Au₆Ag₅Cu (Immm) was studied in SG4, where its density of states N(E) averaged over approximately EF ± 0.4 eV equals 0.274 states/eV per atom.

Nb substituting for Ti (3-fold site) in Ti4GaC3 (P63/mmc) (12.5% Nb) was studied in DFT-HSE06, where its density of states N(E) averaged over approximately EF ± 0.4 eV equals 0.220 states/eV per atom.

Ni substituting for Au (site 3 of 4) in Au9CuIn2 (P4/mmm) (1 in 18) was studied in DFT-HSE06, where its density of states N(E) averaged over approximately EF ± 0.4 eV equals 0.263 states/eV per atom.

Within HSE12, a neutral vacancy on the palladium sublattice (site 4 of 7) in Pt₃Pd₁₃ (Amm2) (periodic cell with 32 atoms) is found to have a density of states N(E) averaged over approximately EF ± 0.4 eV of 1.028 states/eV per atom.

Iodine at the sulfur position (site 1 of 4) in 6R-TaS₂ (R3m) (doped with 25% iodine) was studied in DFT (LDA), where its density of states N(E) averaged over approximately EF ± 0.4 eV equals 0.562 states/eV per atom.

CSi₇ (C2/m) was studied in GFN1-xTB (tight binding), where its density of states N(E) averaged over approximately EF ± 0.4 eV equals 0.606 states/eV per atom.

Gallium at the germanium position in ScAgGe (P6̄m2) (1 out of 12) was studied in SG4, where its density of states N(E) averaged over approximately EF ± 0.4 eV equals 0.324 states/eV per atom.

body-centered cubic Au was studied in DFT (LDA), where its density of states N(E) averaged over approximately EF ± 0.4 eV equals 0.278 states/eV per atom.

A neutral C interstitial in Mn2Fe3Ga3 (Pmmm) (32-atom cell) was studied in r2SCAN+rVV10, where its density of states N(E) averaged over approximately EF ± 0.4 eV equals 0.553 states/eV per atom, its spin polarisation in the vicinity of the Fermi level equals -24.62 % and its largest atomic spin magnetic moment equals 3.150 μ_B.

Within HSE12s, a neutral Au vacancy in Au2In6Sn (P-3m1) (36-atom cell) is found to have a density of states N(E) averaged over approximately EF ± 0.4 eV of 0.324 states/eV per atom.

A neutral vacancy on the oxygen sublattice in Ti₄C₃O (Cmmm) (periodic cell with 32 atoms) was studied in DFT-HSE06, where its density of states N(E) averaged over approximately EF ± 0.4 eV equals 0.234 states/eV per atom.

A neutral vacancy on the iridium sublattice (8-fold site) in Sc₄Ir₃Ag (P4/mmm) (periodic cell with 32 atoms) was studied in DFT-PBEsol, where its density of states N(E) averaged over approximately EF ± 0.4 eV equals 0.597 states/eV per atom.

Within DFT-r2SCAN, nitrogen at the carbon position in LaRu₂Zn₂C (P4/mmm) (1 out of 4) is found to have a density of states N(E) averaged over approximately EF ± 0.4 eV of 0.433 states/eV per atom.

Within rMS-RPBEl, IrPtNi₄Al₆ (P1) is found to have a density of states N(E) averaged over approximately EF ± 0.4 eV of 0.381 states/eV per atom.

Within r2SCAN+SOC, molybdenum at the niobium position in Zr₃NbC₂N₂ (R3̄m) (1 out of 4) is found to have a density of states N(E) averaged over approximately EF ± 0.4 eV of 0.302 states/eV per atom.

Within DFT-PBEsol, a neutral vacancy on the cobalt sublattice (site 1 of 2) in FeCoNiB₃ (Pm) (periodic cell with 48 atoms) (remark: doubtful) is found to have a density of states N(E) averaged over approximately EF ± 0.4 eV of 0.476 states/eV per atom, a spin polarisation in the vicinity of the Fermi level of -4.41 %, a net spin magnetisation per cell of 0.722 μ_B and a largest atomic spin magnetic moment of 0.931 μ_B.